{"formula": "TaRu6Ga5", "sg": "Cmmm", "case": "(010) surface, 19.2 Å film", "xc": "DFT-r2SCAN", "average DOS within approximately ±0.2 eV of the Fermi level [states/eV per atom]": 0.691}
{"formula": "Al4MnPd3(110) surface", "sg": "No. 123", "case": "6.3 Å thin film", "xc": "DFT-PBEsol", "average DOS within approximately ±0.2 eV of the Fermi level [states/eV per atom]": 0.499, "spin polarization P close to the Fermi level [%]": -9.28, "maximum local spin moment [μ_B]": 2.934}
{"formula": "FLaPRh", "sg": "No. 129", "xc": "DFT-r2SCAN", "average DOS within approximately ±0.2 eV of the Fermi level [states/eV per atom]": 0.369}
{"formula": "As2In3P(10-10) surface", "sg": "No. 164", "case": "3.4 Å thin film", "xc": "DFT-HSE06", "remark": "doubtful", "average DOS within approximately ±0.2 eV of the Fermi level [states/eV per atom]": 0.404}
{"formula": "Ba3Al4", "sg": "Immm", "case": "(100) surface, 11.4 Å film", "xc": "DFT-HSE06", "average DOS within approximately ±0.2 eV of the Fermi level [states/eV per atom]": 0.847}
{"formula": "CoGaMnPt(110) surface", "sg": "No. 216", "case": "6.3 Å thin film", "xc": "DFT-PBEsol", "average DOS within approximately ±0.2 eV of the Fermi level [states/eV per atom]": 0.808, "spin polarization P close to the Fermi level [%]": -18.54, "maximum local spin moment [μ_B]": 3.731}
{"formula": "La3PtRh2Sn3(10-10) surface", "sg": "No. 189", "case": "19.4 Å thin film", "xc": "DFT-HSE06", "average DOS within approximately ±0.2 eV of the Fermi level [states/eV per atom]": 0.444}
{"formula": "BaCoNiP2", "case": "(100) film, about 8 Å thick, with Sr for the outermost Ba", "xc": "DFT-PBEsol", "average DOS within approximately ±0.2 eV of the Fermi level [states/eV per atom]": 0.624}
{"formula": "Ca3SrZn2(110) surface", "sg": "No. 123", "case": "10.5 Å thin film", "xc": "DFT-PBEsol", "remark": "doubtful", "average DOS within approximately ±0.2 eV of the Fermi level [states/eV per atom]": 0.977}
{"formula": "N2ScZr(11-20) surface", "sg": "No. 166", "case": "8.0 Å thin film", "xc": "DFT-HSE06", "remark": "doubtful", "average DOS within approximately ±0.2 eV of the Fermi level [states/eV per atom]": 0.311}
{"formula": "GaSc3Zn2(11-20) surface", "sg": "No. 164", "case": "9.3 Å thin film", "xc": "LDA (VWN)", "average DOS within approximately ±0.2 eV of the Fermi level [states/eV per atom]": 1.095}
{"formula": "CuTaTi(100) surface", "sg": "No. 129", "case": "8.0 Å thin film", "xc": "DFT-r2SCAN", "average DOS within approximately ±0.2 eV of the Fermi level [states/eV per atom]": 0.877}
{"formula": "GeMnSc(100) surface", "sg": "No. 129", "case": "9.5 Å thin film", "xc": "BEEF-vdW", "average DOS within approximately ±0.2 eV of the Fermi level [states/eV per atom]": 0.774, "spin polarization P close to the Fermi level [%]": -18.63, "maximum local spin moment [μ_B]": 2.806}
{"formula": "Ag2Cu4Pt(11-20) surface", "sg": "No. 160", "case": "4.1 Å thin film", "xc": "DFT-HSE06", "average DOS within approximately ±0.2 eV of the Fermi level [states/eV per atom]": 0.369}
{"formula": "Y2ScTe2", "sg": "P4/mbm", "xc": "DFT-PBEsol", "average DOS within approximately ±0.2 eV of the Fermi level [states/eV per atom]": 0.930, "G_H [GPa]": 34.95, "polycrystalline Young's modulus (Hill) [GPa]": 90.45, "single-crystal elastic constant C11 [GPa]": 96.66, "single-crystal elastic constant C12 [GPa]": 69.24, "single-crystal elastic constant C13 [GPa]": 51.53}
{"formula": "MgSr2Zn(110) surface", "sg": "No. 225", "case": "8.4 Å thin film", "xc": "DFT-r2SCAN", "remark": "doubtful", "average DOS within approximately ±0.2 eV of the Fermi level [states/eV per atom]": 1.042}
{"formula": "CoMoAs2", "sg": "P63/mmc", "case": "(10-10) surface, 5.9 Å film", "xc": "DFT-PBEsol", "average DOS within approximately ±0.2 eV of the Fermi level [states/eV per atom]": 0.908}
{"formula": "Ca4InPd(010) surface", "sg": "No. 15", "case": "13.8 Å thin film", "xc": "vdW-DF2", "average DOS within approximately ±0.2 eV of the Fermi level [states/eV per atom]": 0.720}
{"formula": "GeLaTa(100) surface", "sg": "No. 129", "case": "8.1 Å thin film", "xc": "DFT-HSE06", "average DOS within approximately ±0.2 eV of the Fermi level [states/eV per atom]": 0.512}
{"formula": "AgHfZr2(110) surface", "sg": "No. 123", "case": "11.1 Å thin film", "xc": "r2SCAN+D3(BJ)-ATM", "remark": "doubtful", "average DOS within approximately ±0.2 eV of the Fermi level [states/eV per atom]": 1.177}
{"formula": "C5Ta2WZr2(100) surface", "sg": "No. 12", "case": "9.2 Å thin film", "xc": "DFT-r2SCAN", "average DOS within approximately ±0.2 eV of the Fermi level [states/eV per atom]": 0.256}
{"formula": "Bi3Te4", "sg": "No. 166", "case": "2D form, number of layers: 2", "xc": "HSEsol", "remark": "doubtful", "average DOS within approximately ±0.2 eV of the Fermi level [states/eV per atom]": 0.370}
{"formula": "Ag7Cu(100) surface", "sg": "No. 65", "case": "11.7 Å thin film", "xc": "DFT-r2SCAN", "average DOS within approximately ±0.2 eV of the Fermi level [states/eV per atom]": 0.250}
{"formula": "BiTiZn", "case": "(001)-oriented slab, film thickness ca. 14 Å, Miller indices {001} referred to the underlying tetragonal lattice", "xc": "DFT-HSE06", "average DOS within approximately ±0.2 eV of the Fermi level [states/eV per atom]": 0.436}